First-principles data

An O atom (bonded to 1 In and 3 Zn; 3.17 Å from the defect) at interstitial H (charge +1; as a hydroxyl; nearest metals Zn at 2.3 Å, Zn at 2.4 Å, Zn at 2.8 Å, Zn at 2.8 Å and Zn at 2.8 Å) in In-Zn-O in the amorphous phase (In:Zn at. ratio 1:5) was studied in LAK on r2SCAN geometries (remark: such values missed their lab check; a learned potential made the glass), where its ¹⁷O quadrupolar coupling constant C_Q equals -1.52 MHz.
An O atom (bonded to 1 In and 3 Zn; 3.21 Å from the defect) at interstitial H (charge -1; as H on metal; nearest metals In at 1.8 Å, Zn at 2.5 Å, Zn at 2.6 Å, Zn at 2.7 Å and Zn at 3.2 Å) in amorphous In-Zn oxide (In:Zn = 1:3) was studied in r²SCAN (remark: such values missed their lab check; a learned potential made the glass; usually not the lowest form at this charge), where its ¹⁷O quadrupolar coupling constant C_Q equals -2.43 MHz and its EFG asymmetry parameter η equals 0.62.